- ordered Hg0.5Zn0.5Se (Cm, monoclinic), (010) slab, 4.1 Å thin film: HSE surface energy 0.17 J/m²
- indium(II) iodide (Pnna, orthorhombic), (001) slab, 11.0 Å thin film: r²SCAN surface energy 0.04 J/m²